Crystal	Symmetry	Method	Volume [Å³ per atom]
ordered Sn₀.₂₅Si₀.₂₅Ge₀.₅	Pmm2	HSE06	24.9